{"formula": "AgIn₄SbSe₈", "sg": "No. 160", "case": "neutral Se vacancy (next to 3 In and 1 Sb), 28-atom cell", "xc": "r²SCAN+SOC", "density of states within about 0.4 eV of the Fermi energy [states/eV per atom]": 0.050}
{"formula": "Ag4Cu", "sg": "Pmmm", "xc": "r²SCAN+SOC", "remark": "doubtful: it includes the strain energy of another functional's geometry", "formation energy [eV per atom]": 0.07}
{"formula": "Ag₂SrTe₂ (100)", "sg": "No. 139", "case": "8.4 Å film", "xc": "PBEsol", "surface energy σ [J/m^2]": 0.60}
{"formula": "Pt₃Se₇TeTi", "sg": "No. 8", "case": "isolated sheet, 2 layers", "xc": "HSE06+D3(BJ)", "computed minimum vertical band gap [eV]": 1.138}
{"formula": "AlCa₆Mg₅", "sg": "No. 71", "xc": "PET-MAD-S 1.6 (machine-learned potential)", "V/N [Å³ per atom]": 30.5}
{"formula": "A15 Nb3Si", "sg": "Pm-3n", "case": "Ni substituting for Nb, 1 in 24", "xc": "r2SCAN", "lattice parameter a [Å]": 5.076, "doped-site bond distance d_avg, averaged over the 14 nearest neighbours [Å]": 2.946, "relative change in volume per atom [%]": -1.268}
{"formula": "Pt₄TaV₃", "sg": "No. 42", "xc": "SevenNet-0 (machine-learned potential)", "compression modulus [GPa]": 221}
{"formula": "AuBa₄Sr (010)", "sg": "No. 11", "case": "4.2 Å film", "xc": "r²SCAN+D3(BJ)-ATM", "work function Φ [eV]": 2.19}
{"formula": "SbScTe", "sg": "No. 139", "xc": "r²SCAN+D3(BJ)-ATM+SOC", "computed E_LUMO − E_HOMO [eV]": 0.000}
{"formula": "elpasolite-type AlCs₂F₆Na (110)", "case": "12.1 Å film", "xc": "PBEsol", "computed band-gap energy [eV]": 5.46}
{"formula": "cubic Laves phase Au₂Pb", "case": "Bi-on-Pb substitution, 12.5% Bi", "xc": "r2SCAN", "computed E_LUMO − E_HOMO [eV]": 0.000}
{"formula": "La2Sc2In2O", "sg": "I4/mmm", "case": "Pb substituting for In, 1 in 10", "xc": "r²SCAN+SOC", "density of states within about 0.4 eV of the Fermi energy [states/eV per atom]": 0.660}
{"formula": "AlB₃N₄", "sg": "No. 215", "xc": "LDA", "computed widest band gap in the vicinity of the Fermi level [eV]": 3.503, "computed E_LUMO − E_HOMO [eV]": 3.503}
{"formula": "In₄LaPd₂Y (010)", "sg": "No. 38", "case": "11.4 Å film", "xc": "HSE06", "computed band-gap energy [eV]": 0.00}
{"formula": "AgIrScZr", "sg": "No. 216", "case": "neutral antisite Ag on the Zr sublattice, 32-atom cell, from the pure elements", "xc": "r²SCAN+SOC", "formation enthalpy [eV]": 0.68}
{"formula": "B₇N₄P₃", "sg": "No. 8", "xc": "rVV10", "remark": "without LO-TO splitting", "top zone-centre optical mode [cm^-1]": 1331}